DFT results

r2SCAN meta-GGA predicts that a (100)-oriented surface of KLiS (#129) (12.8 Å film) has an IP of 4.21 eV.
rMS-RPBEl predicts that a bismuth atom occupying a niobium lattice site in HfNbTe4 (#164) (1 in 4) (remark: doubtful: it includes the strain energy of another functional's geometry) has a substitution energy of 1.66 eV.
Experiment gives undoped SrHfO3 (cubic perovskite, Pm-3m) a band gap of 6.1 eV. r2SCAN+D3(BJ)-ATM predicts that a potassium atom occupying a strontium lattice site in tetragonal SrHfO3 (#140) (1 in 6) has a calculated widest band gap in the vicinity of the Fermi level of 4.680 eV and a calculated electronic gap between occupied and empty levels of 0.000 eV.
PBEsol+D3(BJ) gives a tellurium atom occupying an arsenic lattice site in B4P2AsSb (#115) (1 in 8) (remark: doubtful: it includes the strain energy of another functional's geometry) a substitution energy of 2.18 eV.